| crystal | case | functional | remark | increase in infrared intensity per cell (equivalent single line of the same height) [km/mol] |
|---|---|---|---|---|
| α-cristobalite SiO2(101) with 4.9 single silanols per nm² | gain peak (mostly the O-H stretch of weakly hydrogen-bonded OH bonded to Si) in the infrared difference spectrum (after less before, reacting groups only, field normal to the surface, 20 cm-1 line width) of the step Hf-O-H* + SiMe3(NMe2) → Hf-O-SiMe3* + HNMe2 (earlier: HfCl4 binds at O-H and loses Cl as HCl, then H2O replaces the grafted group's Cl with OH, releasing HCl (three times)), 1.6 nm² cell | r2SCAN+rVV10 | not checked against measurements; the product may have lower forms | 74 |
| clean Ru(0001) | gain peak (mostly the antisymmetric deformation of CH3 bonded to C; the lower in wavenumber of 2 such) in the infrared difference spectrum (after less before, reacting groups only, field normal to the surface, 20 cm-1 line width) of the step SiH3(NiPr2) → SiH3* + NiPr2*, cell covering 1.0 square nanometres | r2SCAN+rVV10 | not checked against measurements; the product may have lower forms | 4.7 |